First-principles data

Si–H oxidation in Si(SiH3)2(OH)–H (Si cluster model) by H2O2(aq), with 3 extra water molecules treated explicitly, 1 mol L⁻¹ etchant, oxidation via a multistep mechanism / r2SCAN-D4/SMD//B3LYP-D4 (remark: this method missed its lab check) / Gibbs energy barrier at 25 °C (largest rise from the reactants or any minimum reached first) 72.4 kJ/mol / log10 of the Eyring rate per bond in s⁻¹ (25 °C, 1 mol/L of etchant) 0.1
cleavage of the Si–O bond by aqueous OH⁻ in the Si(OH)2F-OSi(OH)3 cluster model of SiO2, with 3 extra explicit water molecules and 1 M etchant, via an associative route / r2SCAN-D4/SMD//B3LYP-D4 (remark: this method missed its lab check) / Gibbs energy barrier at 25 °C (largest rise from the reactants or any minimum reached first) 41.8 kJ/mol / log10 of the Eyring rate per bond in s⁻¹ (25 °C, 1 mol/L of etchant) 5.5
oxidative attack of aqueous HO2⁻ on the In–As bond of the In(OH)2(H2O)–AsH2 cluster model of InAs, with 3 extra water molecules treated explicitly, 1 mol L⁻¹ etchant, oxidation via a multistep mechanism / ωB97M-V/C-PCM//B3LYP-D4 (remark: this method missed its lab check; probably too high, as this functional overestimates saddles with a long O-O bond; the metal has fewer neighbors than in many solids, so may react far more easily than its film; the metal may hold too few waters; ωB97M-V's barriers on metals are below measured ones) / Gibbs energy barrier at 25 °C (largest rise from the reactants or any minimum reached first) 119.6 kJ/mol / log10 of the Eyring rate per bond in s⁻¹ (25 °C, 1 mol/L of etchant) -8.2
aqueous oxidation of the Ge-H bond of GeH(GeH3)2-H (a cluster model of germanium) by H2O2 with NH3, 3 extra explicit H2O, preassociated etchant at 1 mol/L, concerted oxidation / r2SCAN-D4/SMD//B3LYP-D4 (remark: this method missed its lab check; B3LYP-D4 and ωB97M-V disagree, so the saddle may be misplaced; ωB97M-V's barriers for Ge and SiGe are far above those from measured etch rates) / Gibbs energy barrier at 25 °C (largest rise from the reactants or any minimum reached first) 91.6 kJ/mol / log10 of the Eyring rate per bond in s⁻¹ (25 °C, 1 mol/L of preassociated etchant) -3.3